Calculated properties

HSE06 predicts that a neutral Al-on-Ga antisite (site 1 of 5) in InGa5Al2P8 (Pm) (32-atom cell) has a calculated maximum gap around the Fermi energy of 2.184 eV and a calculated electronic gap between occupied and empty levels of 2.184 eV.

HSE06 gives the (010) surface of Sr2ScZrO6 (P21/c, #14) (11.6 Å film) (remark: doubtful: it includes the strain energy of another functional's geometry) a surface energy per unit area of 1.00 J/m2.

r²SCAN+D3(BJ) predicts that the point defect Cl_Se (next to 3 W) in TaW3S4Se4 (Pmm2, #25) (1 in 8) has a substitution energy of 0.48 eV.

LDA gives the (100) surface of MgCd2O3 (Cmc21, #36) (10.5 Å film) a conduction band minimum below the vacuum level of 5.14 eV.

MACE-MPA-0 (machine-learned potential) gives Ga5P3As2 (Cm, #8) a Debye temperature from elastic wave velocities of 360.4 K.

HISS predicts that the (110) surface of Pd2GeSi (P4mm) (14.5 Å film) (remark: doubtful) has a work function φ of 4.81 eV.

PBEsol gives a (100) surface slab of Rh6CoPt2 (about 11 Å thick (on the ordered crystal's own axes)) a magnetization M of 0.35 μB/atom.

HSE06 gives CsCl-type ScPd a mean density of states in a window of roughly ±0.4 eV centred on EF of 0.501 states/eV per atom.

HSE06 gives the (110) surface of V2MoFe (Fm-3m) (6.2 Å film) a calculated electronic band gap of 0.00 eV.

r²SCAN+D3(BJ) gives InSb3Se2Te4 (Pm, #6) a formation energy per atom of -0.23 eV atom⁻¹.

HSE06 gives the point defect V_Ca (q = 0) (site 1 of 2) in Ca2GeS4 (P21, #4) (28-atom cell) a mean outward relaxation of the nearest neighbours around the defect of -0.015 angstrom and a greatest distance moved by any host atom of 1.421 angstrom.

rev-vdW-DF2 gives Sr2Pd3ZnSi4 (P-4m2) a formation energy per atom of -0.61 eV atom⁻¹.

r²SCAN gives the (110) surface of Rb2Pt3S4 (Fmmm, #69) (5.5 Å film) a surface energy per unit area of 0.81 J/m2.

HSE12 predicts that the (010) surface of Sc2Zr2O7 (C2/m) (13.3 Å film) has a conduction band minimum below the vacuum level of 2.20 eV.

r²SCAN predicts that the point defect Zr_Nb in L12 NbRu3 (11.1% Zr) has an a-axis length of 3.879 angstrom, an average distance from the dopant site to its 12 nearest neighbors of 2.789 angstrom and a ΔV/V (per-atom volumes) of 0.577 %.

SevenNet-l3i5 (machine-learned potential) predicts that the point defect O_F in Na2SnF6 (sodium hexafluorostannate) (P-31m, #162) (1 in 36) has a substitution energy of 3.57 eV.

r²SCAN gives a neutral Sr vacancy in Sr2Au6AgZn (C2/m) (30-atom cell, from the pure elements) a defect formation energy of 3.40 eV.

PET-OMat-S (machine-learned potential) gives the point defect V_Mg (q = 0) (next to 5 S and 1 Se) in Mg4Pb4S7Se (C2/m, #12) (32-atom cell, from the pure elements) a defect formation energy of 3.80 eV.

r²SCAN predicts that a neutral Fe vacancy (site 3 of 3) in Fe5Rh (P-3m1) (36-atom cell) has a mean density of states in a window of roughly ±0.4 eV centred on EF of 0.586 states/eV per atom, a DOS spin polarization near EF of -50.56 %, a total magnetic moment per cell of 85.13 Bohr magnetons and a largest local spin magnetic moment μ_spin of 2.922 Bohr magnetons.

PBEsol+SOC predicts that LiLa2FeO6 (R-3, #148) (remark: not the ground state) has a largest local spin magnetic moment μ_spin of 2.291 Bohr magnetons and a largest magnitude of the atomic orbital moment μL of 0.001 Bohr magnetons.

PBEsol predicts that Ba2Mg6Sn3 (P-62m, #189) has a mean density of states in a window of roughly ±0.4 eV centred on EF of 0.391 states/eV per atom, a Hill-averaged shear modulus GH of 25.65 GPa, an E_VRH of 62.33 GPa, an elastic stiffness constant C11 of 70.06 GPa, an elastic stiffness constant C12 of 24.26 GPa and an elastic stiffness constant C13 of 15.58 GPa.

TM predicts that a (001) surface slab of Co2Ag2Cu (about 11 Å thick (on the ordered crystal's own axes)) has a magnetization M of 0.70 μB/atom.

PET-MAD-S 1.6 (machine-learned potential) gives the (100) surface of Cd4ZnSTe4 (Imm2, #44) (8.9 Å film) (remark: doubtful: the cells may differ in a second way, such as a distortion that only some of them made, so their differences needn't come from the stated change) a surface energy per unit area of 0.29 J/m2.

HSE06 gives the point defect V_C (q = 0) in a sheet of Ti2CF2 (45-atom cell) a mean density of states in a window of roughly ±0.4 eV centred on EF of 0.313 states/eV per atom.